r2SCAN meta-GGA run on hexagonal BaIrO3 (barium iridate) in P63mc, no. 186, (11-20) surface, 11.4 Å slab finished: D(E) averaged from about 0.2 eV below to about 0.2 eV above E_F = 0.424 states/eV per atom
r2SCAN meta-GGA run on trigonal Sc2Hf3N4(10-10) surface in P-3m1, no. 164, 11.0 Å slab finished: D(E) averaged from about 0.2 eV below to about 0.2 eV above E_F = 0.410 states/eV per atom
DFT (PBEsol) run on Sr2ScZrO6 in P21/c, (010) surface, 8.7 Å film finished: D(E) averaged from about 0.2 eV below to about 0.2 eV above E_F = 1.027 states/eV per atom
rev-vdW-DF2 run on cubic PdAuIn2 in Fm-3m, no. 225 finished: D(E) averaged from about 0.2 eV below to about 0.2 eV above E_F = 0.261 states/eV per atom, mean Fermi velocity ⟨v_F⟩ = 10.74 10⁵ m/s
HISS run on Ti2Ge in I4/mcm finished: D(E) averaged from about 0.2 eV below to about 0.2 eV above E_F = 0.328 states/eV per atom
DFT-LDA run on SnTe3 in P4/nmm, (100) surface, 8.8 Å film (remark: doubtful) finished: D(E) averaged from about 0.2 eV below to about 0.2 eV above E_F = 0.411 states/eV per atom
DFT (PBEsol) run on tetragonal PdAuSn(110) surface in I4mm, no. 107, 15.0 Å slab finished: D(E) averaged from about 0.2 eV below to about 0.2 eV above E_F = 0.334 states/eV per atom
r2SCAN+D3(BJ)-ATM run on orthorhombic Ti2C (dititanium carbide) in Pnma, no. 62, (100) surface, 9.9 Å slab finished: D(E) averaged from about 0.2 eV below to about 0.2 eV above E_F = 0.856 states/eV per atom
r2SCAN+SOC run on triclinic In6HgTe4(110) surface in P-1, no. 2, 12.1 Å slab finished: D(E) averaged from about 0.2 eV below to about 0.2 eV above E_F = 0.241 states/eV per atom
r2SCAN meta-GGA run on tetragonal SrCu4Ga4(101) surface in I4/m, no. 87, 7.9 Å slab finished: D(E) averaged from about 0.2 eV below to about 0.2 eV above E_F = 0.393 states/eV per atom
HSE06 hybrid DFT run on SrNiGe2 in Cmmm, (100) surface, 10.3 Å film finished: D(E) averaged from about 0.2 eV below to about 0.2 eV above E_F = 0.364 states/eV per atom
r2SCAN meta-GGA run on MoCoNi2Si5 in Imm2, (100) surface, 5.7 Å film finished: D(E) averaged from about 0.2 eV below to about 0.2 eV above E_F = 0.371 states/eV per atom